Formula & System & Method & Remark & Reaction energy for separately adsorbed reactants and products [eV] \\
\hline
reaction HI* → H* + I* on Rh(111) precovered with 1.3 hfac per nm² & 1.57 nm² cell, hfac: hexafluoroacetylacetonate & r2SCAN+rVV10//rev-vdW-DF2 & not checked against measurements; the slab's lower magnetic state isn't used & -2.05 \\